{"compound": "Ac4O4BrCl3", "space_group": "I4mm", "method": "r2SCAN meta-GGA", "electron effective mass m* [m_e]": 0.52}
{"compound": "HfO2", "system": "(001) film, about 8 Å thick", "method": "HSE06@PBE", "conduction band minimum below the vacuum level [eV]": 1.69}
{"compound": "spinel In2MgS4", "method": "DFT (PBE)", "ΔH_f [eV per atom]": -0.83}
{"compound": "Zr3TiGe4Si4", "space_group": "C222", "method": "PET-OMat-S (machine-learned potential)", "G_VRH [GPa]": 80.85, "VRH-averaged elastic modulus E [GPa]": 196.8, "highest Gamma-point phonon wavenumber of the calculated cell [cm⁻¹]": 339.8, "formation energy referenced to the F222 phases of TiGeSi and ZrGeSi [meV atom⁻¹]": 15.66, "Poisson's ratio (Voigt–Reuss–Hill average)": 0.217, "longitudinal wave velocity of the polycrystalline aggregate [km/s]": 6.165}
{"compound": "KScO2", "space_group": "R-3m", "system": "(11-20) surface, 8.0 Å film", "method": "DFT (PBEsol)", "avg. NN distance r_NN [angstrom]": 2.198, "height difference between the highest and lowest nuclei in the film [angstrom]": 7.229, "shortest interatomic distance [angstrom]": 1.983}
{"compound": "Li2IrReO6", "space_group": "R-3", "method": "DFT (PBE)", "average volume per atom [A^3/atom]": 10.2}
{"compound": "TaHf4S6Te4", "space_group": "P-3m1", "system": "neutral interstitial Te (Te_i), 45-atom cell, from the pure elements", "method": "r2SCAN+D3(BJ)", "E_form [eV]": 2.95}
{"compound": "GaHf2 (101) surface", "space_group": "I4/mcm", "system": "8.3 Å film", "method": "DFT (PBE)", "work function Φ [eV]": 3.72}
{"compound": "Pb6SnS7", "space_group": "R-3m", "method": "PET-MAD-S 1.6 (machine-learned potential)", "stiffness matrix element C44 [GPa]": 42.11, "Poisson's ratio (Voigt–Reuss–Hill average)": 0.289}
{"compound": "ZnSiN2", "space_group": "P3m1", "method": "DFT (PBEsol)", "hole conductivity effective mass (directional harmonic mean) [m_e]": 0.594}
{"compound": "Ga", "system": "film with its surfaces parallel to the (0001) planes, about 12 Å thick", "method": "r2SCAN+D4", "work function Φ [eV]": 4.59}
{"compound": "AlGaN2", "space_group": "P3m1", "system": "substitutional Pb on the Ga site (Pb_Ga) (site 1 of 2), 1 in 8", "method": "DFT-LDA", "remark": "doubtful: it includes the strain energy of another functional's geometry", "ΔE_sub [eV]": 5.16}